Computed values

crystal  space group  system  observed  theory  Debye characteristic temperature from elastic data [K]
CaSnAs$_{2}$O$_{8}$  C2/m  -  -  r²SCAN  426.8
CdHg$_{2}$ZnTe$_{4}$  P-4m2  -  -  r²SCAN  158.6
CdZn$_{3}$S$_{3}$Se  Cm  lattice parameters set to MgZn$_{3}$S$_{3}$Se values  -  r²SCAN  288.0
Sr$_{2}$CaIrS$_{6}$  P2$_{1}$/c  -  -  PBEsol  273.9
Hf$_{2}$ZrTiN$_{4}$  Pmmm  -  -  HSE06  608.5
SnSi5  C222  -  -  GFN1-xTB (tight binding)  400.1
BaSrSbCl  R3m  -  -  r²SCAN  158.0
La$_{4}$PTe$_{2}$Se  P2/m  lattice parameters set to La$_{4}$PTe$_{2}$S values  -  r²SCAN  257.3
MgAg$_{2}$TiSe$_{4}$  I-4  -  -  HSE06  177.2
Ni$_{3}$Zn$_{3}$Ga$_{2}$  Pmmm  -  -  r²SCAN  323.4
Li$_{5}$PS  P4/mmm  -  -  PBEsol  656.1
V$_{8}$CrMn  C2/m  -  -  PBEsol  372.0
SrPdCl$_{6}$  R-3  -  -  LDA  204.1
NbIr$_{2}$  C2/m  -  -  r²SCAN  345.9
strontium orthosilicate  I4/mmm  -  -  BEEF-vdW  552.1
6H-SiC  P63mc  -  Debye temperature = 1200 K (6H, 300 K)  HSE06  1187